{"formula": "orthorhombic Ca₂ZrO₄", "sg": "Pbam", "case": "La(Ca) center", "xc": "r2SCAN with HSE06 band edges", "remark": "further charges may be stable", "transition level ε(+1/0) measured from the VBM [eV]": 4.82, "transition level ε(+1/0) measured down from the CBM [eV]": 0.64}
{"formula": "trigonal BaAg₂MnV₂O₈", "sg": "P-3", "case": "(10-10) facet, terminated by AgO (out of AgVO₂), with VO (out of AgVO₂) and O beneath, from the bulk band edges", "xc": "r2SCAN+U", "ionisation energy [eV]": 5.85}
{"formula": "monoclinic Cu₂WO₅", "sg": "C2/m", "case": "(40-1) facet, terminated by O (out of 5 O), with CuW₀.₅ (out of Cu₄W₂), 1.5 O (out of 5 O), 3.5 O (out of 5 O), Cu₃W₁.₅ (out of Cu₄W₂), 4 O (out of 5 O) and 5 O beneath, from the bulk band edges", "xc": "DFT-r2SCAN", "electron affinity χ [eV]": 5.36}
{"formula": "rhombohedral Rb₅InPb₈", "sg": "R-3m", "case": "(10-11) facet, terminated by a half-occupied layer of Rb, with Rb and Pb beneath", "xc": "DFT-r2SCAN", "outward displacement of the outermost Rb atoms relative to the slab centre [Å]": -0.55}